Relaxed structures from a DFT study of these cases:
- bis(ethylcyclopentadienyl)ruthenium adsorbed on a full inhibitor layer of 1-octanethiol (bound by OctSH → C8H17S* + ½ H2; 5.7 per nm²) on bare Ru(0001)
- the reaction [C8H17S]* + Ru(EtCp)2 → EtCp* + [C8H17S]Ru(EtCp) (Ru(EtCp)2 = bis(ethylcyclopentadienyl)ruthenium) at a full inhibitor layer of 1-octanethiol (bound by OctSH → C8H17S* + ½ H2; 5.7 per nm²) on bare Ru(0001)
- the reaction Ru(EtCp)2 → C14H17Ru* + H* (by C-H scission; Ru(EtCp)2 = bis(ethylcyclopentadienyl)ruthenium) at a full inhibitor layer of 1-octanethiol (bound by OctSH → C8H17S* + ½ H2; 5.7 per nm²) on bare Ru(0001)
- bis(ethylcyclopentadienyl)ruthenium adsorbed on a full inhibitor layer of 1-octanethiol (bound by OctSH → C8H17S* + ½ H2; 5.7 per nm²), less one molecule per cell, on bare Ru(0001)
- the reaction Ru(EtCp)2 → C14H17Ru* + H* (by C-H scission; Ru(EtCp)2 = bis(ethylcyclopentadienyl)ruthenium) at a full inhibitor layer of 1-octanethiol (bound by OctSH → C8H17S* + ½ H2; 5.7 per nm²), less one molecule per cell, on bare Ru(0001)
- the reaction [C8H17S]* + Ru(EtCp)2 → EtCp* + [C8H17S]Ru(EtCp) (Ru(EtCp)2 = bis(ethylcyclopentadienyl)ruthenium) at a full inhibitor layer of 1-octanethiol (bound by OctSH → C8H17S* + ½ H2; 5.7 per nm²), less one molecule per cell, on bare Ru(0001)

They can include metastable forms and reference structures, such as a clean host or a free molecule. Learned potentials proposed many of the starting structures, and made any amorphous part.

A slab (C64H136Ru100S8), relaxed in r2SCAN+rVV10 with the first 50 atoms held:
308
Lattice="13.485 0 0 -6.7425 11.6784 0 0 0 32.5" pbc="T T F"
Ru 0 1.557 6
Ru 2.697 1.557 6
Ru 5.394 1.557 6
Ru 8.091 1.557 6
Ru 10.788 1.557 6
Ru -1.349 3.893 6
Ru 1.348 3.893 6
Ru 4.045 3.893 6
Ru 6.742 3.893 6
Ru 9.439 3.893 6
Ru -2.697 6.229 6
Ru 0 6.229 6
Ru 2.697 6.229 6
Ru 5.394 6.229 6
Ru 8.091 6.229 6
Ru -4.046 8.564 6
Ru -1.349 8.564 6
Ru 1.348 8.564 6
Ru 4.045 8.564 6
Ru 6.742 8.564 6
Ru -5.394 10.9 6
Ru -2.697 10.9 6
Ru 0 10.9 6
Ru 2.697 10.9 6
Ru 5.394 10.9 6
Ru 1.348 0.779 8.126
Ru 4.045 0.779 8.126
Ru 6.742 0.779 8.126
Ru 9.439 0.779 8.126
Ru 12.136 0.779 8.126
Ru 0 3.114 8.126
Ru 2.697 3.114 8.126
Ru 5.394 3.114 8.126
Ru 8.091 3.114 8.126
Ru 10.788 3.114 8.126
Ru -1.349 5.45 8.126
Ru 1.348 5.45 8.126
Ru 4.045 5.45 8.126
Ru 6.742 5.45 8.126
Ru 9.439 5.45 8.126
Ru -2.697 7.786 8.126
Ru 0 7.786 8.126
Ru 2.697 7.786 8.126
Ru 5.394 7.786 8.126
Ru 8.091 7.786 8.126
Ru -4.046 10.121 8.126
Ru -1.349 10.121 8.126
Ru 1.348 10.121 8.126
Ru 4.045 10.121 8.126
Ru 6.742 10.121 8.126
Ru -0.003 1.544 10.242
Ru 5.406 1.546 10.247
Ru 2.697 1.558 10.234
Ru 8.089 1.556 10.237
Ru 10.785 1.553 10.25
Ru -1.349 3.896 10.247
Ru 6.747 3.9 10.242
Ru 9.446 3.905 10.238
Ru 0.002 6.222 10.233
Ru 5.395 6.229 10.244
Ru -4.05 8.559 10.236
Ru -1.343 8.57 10.241
Ru 4.047 8.568 10.243
Ru 5.392 10.892 10.232
Ru 1.361 3.891 10.263
Ru 4.035 3.885 10.251
Ru -2.695 6.225 10.252
Ru 2.69 6.24 10.258
Ru 8.096 6.236 10.251
Ru 1.358 8.57 10.258
Ru 6.743 8.553 10.25
Ru -5.398 10.891 10.26
Ru -2.701 10.893 10.254
Ru 0 10.9 10.261
Ru 2.7 10.903 10.254
Ru 1.341 0.734 12.327
Ru 4.056 0.768 12.301
Ru 6.734 0.802 12.337
Ru 9.444 0.767 12.323
Ru 12.148 0.77 12.327
Ru -0.017 3.078 12.295
Ru 2.688 3.112 12.34
Ru 5.391 3.134 12.301
Ru 8.12 3.136 12.284
Ru 10.788 3.146 12.324
Ru -1.39 5.443 12.325
Ru 1.38 5.422 12.328
Ru 4.042 5.423 12.304
Ru 9.437 5.416 12.285
Ru 6.761 5.462 12.338
Ru -0.002 7.748 12.301
Ru -2.709 7.78 12.301
Ru 2.719 7.793 12.336
Ru 5.429 7.794 12.328
Ru 8.08 7.769 12.331
Ru -4.044 10.111 12.327
Ru -1.305 10.134 12.341
Ru 1.306 10.119 12.345
Ru 4.052 10.141 12.313
Ru 6.734 10.15 12.279
S 2.696 1.386 14.049
S 5.342 4.679 14.049
S -0.022 6.163 14.006
S 8.084 1.701 14.054
S -1.265 2.282 14.085
S -4.053 8.424 14.065
S 4.163 8.66 14.061
S -0.027 9.724 14.277
H 6.389 0.209 15.361
H 7.401 3.561 15.371
H 6.377 10.204 15.469
H -3.3 11.31 15.468
H -0.079 0.867 15.576
H -3.547 6.708 15.64
C 2.972 0.59 15.694
C 7.889 2.628 15.656
H 9.869 3.445 15.673
C -0.089 10.889 15.707
C -0.696 1.749 15.76
C -0.183 6.575 15.783
H -0.681 7.549 15.783
C -3.996 7.697 15.775
C 4.423 9.345 15.765
H 3.883 10.293 15.763
H 0.95 3.11 15.916
H 3.866 4.746 15.921
C 4.955 4.69 15.85
H 1.832 7.287 15.903
H 1.976 11.408 15.888
H 4.764 1.689 16.003
H 1.988 0.414 16.136
H 8.451 7.579 16.098
H 6.403 8.584 16.146
H 5.283 3.72 16.222
H -0.845 5.823 16.222
H 6.676 5.917 16.209
H -2.245 8.831 16.234
C 5.87 9.54 16.182
H 11.886 1.444 16.299
H 7.214 2.037 16.282
C 9.212 2.879 16.344
H -0.904 10.505 16.329
H 5.148 6.757 16.41
H 3.913 8.656 16.445
C 3.833 1.49 16.546
H 9.708 1.92 16.534
C 0.06 2.836 16.497
H 1.612 5.655 16.526
C 1.155 6.651 16.488
H 1.588 9.808 16.483
C 1.23 10.845 16.459
H -0.563 3.735 16.554
C 5.655 5.807 16.598
H 3.33 2.457 16.661
C -3.199 8.58 16.711
H -3.731 9.527 16.852
H 8.607 4.62 17.47
C 5.892 10.116 17.6
H 5.473 11.13 17.582
C 9.023 3.623 17.664
H 0.572 8.231 17.816
H -5.54 10.785 17.756
H -2.021 11.671 17.816
H 7.456 0.707 17.886
C 4.145 0.918 17.92
H 1.048 1.478 17.854
C 0.445 2.394 17.906
H -2.442 4.338 17.887
H -2.356 7.022 17.948
C 0.979 7.215 17.894
C 1.135 11.372 17.885
H 9.935 0.311 18.037
H 2.122 3.727 18.148
C 5.709 5.491 18.088
C -2.938 7.945 18.073
H 6.202 4.521 18.219
H 3.033 7.803 18.17
H 5.201 9.529 18.222
H 5.829 2.207 18.265
H 8.279 3.094 18.277
H 7.679 9.146 18.322
C 7.241 10.151 18.309
H 3.21 0.64 18.422
H 0.221 6.629 18.433
H -0.463 2.123 18.461
C 10.314 3.747 18.46
H 4.692 5.367 18.481
H 7.426 6.727 18.454
H -3.89 7.647 18.533
H -1.268 9.216 18.53
H 0.425 10.757 18.454
H 10.756 2.748 18.572
C 2.471 11.396 18.614
C 1.209 3.451 18.693
C 2.258 7.249 18.716
H 2.888 10.382 18.658
C 4.911 1.905 18.787
H 0.604 4.365 18.752
H 2.641 6.229 18.839
H 4.321 2.822 18.9
C 6.45 6.526 18.919
H 5.905 7.478 18.911
C -2.205 8.901 19.005
H -2.803 9.811 19.12
H 13.417 0.003 19.711
H 9.728 5.38 19.743
C 7.087 10.664 19.738
C 10.131 4.363 19.84
H 1.631 8.891 19.95
C 9.097 0.294 20.017
H 5.885 0.456 20.042
H 8.651 1.296 19.952
H 2.178 2.078 20.04
C 1.576 2.994 20.099
H -1.32 5.008 20.112
C 2.056 7.888 20.083
H -4.365 11.289 20.108
H 11.136 0.963 20.169
C 5.27 1.357 20.158
H 6.327 10.053 20.246
H 7.222 5.114 20.336
H -1.267 7.438 20.281
H 4.08 8.565 20.344
H 9.375 3.788 20.393
H 3.245 4.331 20.369
C 6.665 6.059 20.351
C -1.902 8.328 20.381
H 6.915 2.693 20.523
H 0.659 2.718 20.638
C -2.063 4.399 20.646
H 1.303 7.316 20.643
H -4.715 9.653 20.632
C -5.132 10.666 20.585
H 1.646 11.368 20.6
H 4.353 1.031 20.666
H -1.643 3.386 20.693
H 8.361 7.316 20.747
C 10.416 0.389 20.768
H 5.694 5.826 20.806
H -2.837 7.982 20.842
H -0.31 9.703 20.841
C 2.329 4.044 20.904
C 3.331 7.989 20.905
H 4.111 11.068 20.882
C 6.001 2.362 21.035
H 1.721 4.956 20.968
H 3.759 6.987 21.04
H 5.386 3.263 21.152
C 7.404 7.059 21.223
H 6.833 7.995 21.28
C -1.234 9.335 21.307
H -1.885 10.211 21.413
H 0.934 0.511 21.936
H 9.843 2.048 21.995
H -2.673 5.94 22.014
C -5.39 11.179 21.997
C 10.265 1.046 22.134
C -2.231 4.939 22.06
H 2.67 9.627 22.125
H 3.332 2.693 22.24
H 7.001 0.925 22.272
H 12.324 1.689 22.321
C 2.695 3.582 22.309
H -0.182 5.601 22.291
C 3.116 8.636 22.267
C 6.365 1.808 22.404
H 3.363 0.164 22.468
H 5.139 9.365 22.529
H 7.318 10.559 22.461
H 10.535 4.312 22.602
H 4.323 4.98 22.621
H 8.261 5.615 22.556
C 7.671 6.536 22.627
H -0.206 7.941 22.577
H 9.528 0.489 22.725
C -0.909 8.775 22.685
H 7.974 3.202 22.801
H 1.786 3.264 22.833
C -0.916 4.989 22.824
H 2.38 8.053 22.832
C 11.574 1.144 22.902
H 5.456 1.451 22.904
H -0.491 3.989 22.934
C -4.154 11.193 22.884
H -3.726 10.192 22.982
H 11.983 0.153 23.11
C 3.4 4.663 23.116
H 6.721 6.249 23.093
H -4.137 7.832 23.058
H -1.817 8.345 23.125
C 4.403 8.761 23.069
H 2.765 5.548 23.221
H 4.851 7.78 23.246
H 0.584 10.254 23.214
C 7.069 2.827 23.287
H 6.425 3.687 23.483
C 8.395 7.543 23.508
H 7.803 8.453 23.633
C -0.329 9.818 23.629
H -1.039 5.415 23.822
H -1.037 10.634 23.792
H 11.448 1.663 23.854
H -4.385 11.557 23.888
H 4.234 9.233 24.039
H 3.663 4.318 24.118
H 7.361 2.399 24.248
H 8.605 7.139 24.5
H -0.079 9.389 24.601

A slab (C64H136Ru100S8), relaxed in r2SCAN+rVV10 with the first 50 atoms held:
308
Lattice="13.485 0 0 -6.7425 11.6784 0 0 0 32.5" pbc="T T F"
Ru 0 1.557 6
Ru 2.697 1.557 6
Ru 5.394 1.557 6
Ru 8.091 1.557 6
Ru 10.788 1.557 6
Ru -1.349 3.893 6
Ru 1.348 3.893 6
Ru 4.045 3.893 6
Ru 6.742 3.893 6
Ru 9.439 3.893 6
Ru -2.697 6.229 6
Ru 0 6.229 6
Ru 2.697 6.229 6
Ru 5.394 6.229 6
Ru 8.091 6.229 6
Ru -4.046 8.564 6
Ru -1.349 8.564 6
Ru 1.348 8.564 6
Ru 4.045 8.564 6
Ru 6.742 8.564 6
Ru -5.394 10.9 6
Ru -2.697 10.9 6
Ru 0 10.9 6
Ru 2.697 10.9 6
Ru 5.394 10.9 6
Ru 1.348 0.779 8.126
Ru 4.045 0.779 8.126
Ru 6.742 0.779 8.126
Ru 9.439 0.779 8.126
Ru 12.136 0.779 8.126
Ru 0 3.114 8.126
Ru 2.697 3.114 8.126
Ru 5.394 3.114 8.126
Ru 8.091 3.114 8.126
Ru 10.788 3.114 8.126
Ru -1.349 5.45 8.126
Ru 1.348 5.45 8.126
Ru 4.045 5.45 8.126
Ru 6.742 5.45 8.126
Ru 9.439 5.45 8.126
Ru -2.697 7.786 8.126
Ru 0 7.786 8.126
Ru 2.697 7.786 8.126
Ru 5.394 7.786 8.126
Ru 8.091 7.786 8.126
Ru -4.046 10.121 8.126
Ru -1.349 10.121 8.126
Ru 1.348 10.121 8.126
Ru 4.045 10.121 8.126
Ru 6.742 10.121 8.126
Ru 2.699 1.561 10.23
Ru 8.091 1.561 10.233
Ru 1.354 3.886 10.241
Ru 4.035 3.898 10.24
Ru 9.44 3.891 10.233
Ru 0.004 6.23 10.235
Ru 2.692 6.23 10.243
Ru 8.098 6.231 10.235
Ru 4.042 8.567 10.238
Ru 6.736 8.566 10.248
Ru -2.713 10.902 10.23
Ru -0.01 10.903 10.226
Ru 5.401 10.898 10.239
Ru 0.009 1.553 10.263
Ru 5.391 1.55 10.254
Ru 10.787 1.565 10.257
Ru -1.351 3.887 10.261
Ru 6.761 3.899 10.255
Ru -2.682 6.223 10.258
Ru 5.399 6.237 10.266
Ru 1.341 8.545 10.278
Ru -4.05 8.569 10.256
Ru -1.336 8.56 10.268
Ru -5.398 10.892 10.252
Ru 2.703 10.906 10.253
Ru 1.33 0.741 12.345
Ru 12.139 0.734 12.286
Ru 4.075 0.753 12.322
Ru 6.754 0.796 12.297
Ru 9.458 0.764 12.318
Ru -0.039 3.079 12.333
Ru 2.684 3.114 12.314
Ru 5.385 3.114 12.292
Ru 8.116 3.126 12.32
Ru 10.829 3.123 12.336
Ru -1.353 5.436 12.322
Ru 1.411 5.42 12.311
Ru 4.066 5.417 12.316
Ru 6.727 5.457 12.332
Ru 9.432 5.452 12.31
Ru -2.721 7.814 12.322
Ru 2.733 7.779 12.333
Ru 5.419 7.806 12.33
Ru 8.1 7.788 12.341
Ru -4.06 10.112 12.289
Ru -1.341 10.14 12.294
Ru 1.358 10.144 12.292
Ru 4.056 10.125 12.305
Ru 6.789 10.128 12.284
Ru -0.003 7.827 12.537
S 2.728 1.568 14.016
S 0.094 6.058 14.019
S 8.009 1.603 14.059
S 5.416 4.774 14.134
S 9.39 6.955 14.07
S 3.972 8.679 14.097
S -0.121 9.541 14.126
S -1.386 2.958 14.342
H 12.263 0.474 14.36
C 11.915 1.265 15.064
H 10.841 1.116 15.209
H 2.454 9.838 15.528
H 6.485 0.663 15.63
H 6.429 2.435 15.619
H 8.028 5.854 15.64
H 5.523 6.659 15.59
H -1.749 8.635 15.629
C 3.522 9.629 15.636
H -1.816 10.396 15.57
H 4.066 10.571 15.555
C 7.095 1.569 15.667
C 2.86 2.221 15.729
H 3.658 2.967 15.667
C 5.06 5.678 15.716
H 3.976 5.814 15.749
H 1.211 7.281 15.687
C -1.142 9.543 15.681
C 0.411 6.538 15.763
C 8.805 6.609 15.782
H 1.914 2.743 15.897
H -0.506 7.03 16.089
H 8.346 7.533 16.146
H 0.236 1.409 16.226
H 10.432 5.277 16.247
C 12.692 1.059 16.358
H 1.736 4.982 16.445
H 6.024 11.653 16.53
H 4.101 0.705 16.614
H 0.025 4.628 16.687
C 0.775 5.426 16.727
C 9.912 6.128 16.702
H 2.374 0.395 16.764
C 3.134 1.184 16.801
H 8.647 2.48 16.842
H 6.643 4.726 16.824
H -2.832 6.928 16.819
H 8.668 0.722 16.855
C 8.001 1.594 16.878
C 5.574 4.944 16.936
H 4.927 8.67 16.939
H 0.501 8.888 16.91
C 3.856 8.906 16.92
C -0.296 9.637 16.933
H 5.073 3.973 17.016
H 3.328 7.946 16.96
H 0.208 10.609 16.962
H -1.391 2.794 17.504
H 10.994 1.434 17.624
C 12.059 1.701 17.589
H 8.797 4.808 17.996
C 9.351 5.753 18.075
C 0.843 6.035 18.128
H 1.566 6.862 18.12
H -1.628 8.469 18.149
C 3.498 9.743 18.145
H 2.423 9.962 18.137
H 4.006 10.714 18.082
H 6.486 0.745 18.156
C 7.188 1.59 18.169
C 3.131 1.862 18.168
H 6.567 2.493 18.208
H 3.917 2.627 18.189
C 5.339 5.743 18.215
H 5.883 6.694 18.154
C -1.125 9.443 18.196
H -1.925 10.192 18.235
H 2.187 2.408 18.285
H 4.276 6.008 18.284
H -0.129 6.495 18.348
H 8.614 6.509 18.38
H 12.729 0.148 18.912
C 12.73 1.247 18.88
H 0.302 1.542 18.87
H -2.334 4.886 18.903
H 2.204 4.686 19.132
C -3.083 5.641 19.173
H -2.545 6.595 19.246
H 4.278 0.416 19.286
H 0.511 4.236 19.278
C 1.196 5.096 19.273
H 2.538 0.164 19.36
H 8.664 0.604 19.386
C 3.316 0.939 19.364
C 8.047 1.513 19.421
H 8.753 2.354 19.426
H 6.811 4.724 19.419
H 0.514 8.763 19.411
H 5.195 4.053 19.531
C 5.75 4.998 19.478
H 3.39 8.069 19.487
H 4.949 8.864 19.466
C 3.869 9.057 19.451
C -0.285 9.514 19.464
H 0.219 10.487 19.512
H 11.009 1.506 20.148
C 12.073 1.775 20.148
H -1.38 2.873 20.151
H 9.365 4.297 20.501
C 9.79 5.309 20.53
C 1.116 5.83 20.607
H 1.794 6.694 20.578
H 6.523 0.688 20.699
C 7.231 1.528 20.706
C 3.265 1.718 20.672
H 2.322 2.278 20.714
H 6.619 2.437 20.735
H 4.059 2.475 20.666
H 8.943 5.984 20.712
H 0.107 6.249 20.72
H 6.071 6.73 20.718
H -1.587 8.317 20.682
C -1.096 9.298 20.732
C 3.476 9.843 20.693
H 2.392 10.008 20.689
H 3.933 10.842 20.657
C 5.499 5.793 20.751
H 4.442 6.089 20.789
H -1.907 10.037 20.777
H 12.685 0.148 21.419
C 12.727 1.246 21.42
H 0.309 1.506 21.417
H -1.861 4.761 21.529
C -2.726 5.415 21.701
H -2.326 6.436 21.75
H 2.463 4.593 21.751
C 1.443 4.992 21.834
H 2.615 0.105 21.946
H 4.356 0.334 21.91
H 8.712 0.554 21.929
C 3.4 0.873 21.929
H 0.778 4.116 21.873
C 8.09 1.459 21.959
H 8.792 2.303 21.955
H 5.272 4.094 22.046
H 6.906 4.729 21.992
C 5.849 5.028 22.02
H 3.441 8.135 21.995
H 0.537 8.625 21.961
H 4.962 8.998 22.004
C 3.874 9.143 21.986
C -0.261 9.378 22.002
H 0.244 10.352 22.041
H 11.019 1.527 22.696
C 12.087 1.775 22.696
H -1.346 2.869 22.69
H 9.741 4.034 22.99
C 10.109 5.065 23.035
C 1.311 5.787 23.127
H 1.964 6.667 23.07
C 3.319 1.711 23.199
H 2.371 2.26 23.201
H 4.106 2.474 23.17
H 9.224 5.697 23.174
H 0.289 6.177 23.203
H -1.587 8.211 23.216
C 3.438 9.887 23.24
H 2.35 10.015 23.216
H 3.862 10.897 23.224
H 6.598 0.624 23.26
C 7.285 1.48 23.251
H 6.652 2.374 23.265
C 5.576 5.816 23.294
H 4.521 6.114 23.311
H 6.15 6.75 23.271
C -1.079 9.18 23.271
H -1.874 9.934 23.308
H 12.673 0.149 24.008
C 12.742 1.239 23.961
H 0.319 1.499 23.991
H -1.56 4.586 24.128
C -2.444 5.222 24.229
H 2.677 4.607 24.329
H -2.095 6.253 24.325
C 1.651 4.981 24.372
H 2.666 0.132 24.533
H 4.413 0.387 24.525
H 8.795 0.563 24.51
C 3.447 0.896 24.477
C 8.161 1.453 24.497
H 8.82 2.325 24.528
H 0.99 4.114 24.471
H 0.549 8.493 24.529
C -0.241 9.25 24.54
C 3.839 9.177 24.525
H 5.315 4.121 24.625
H 6.963 4.743 24.572
C 5.91 5.036 24.559
H 3.395 8.178 24.575
H 4.924 9.054 24.585
H 0.243 10.226 24.638
H 12.274 1.641 24.861
H 10.544 4.952 25.163
H 1.55 5.579 25.28
H 3.36 1.525 25.365
H 7.564 1.454 25.411
H -0.847 9.088 25.433
H 3.514 9.729 25.409
H 5.714 5.624 25.458
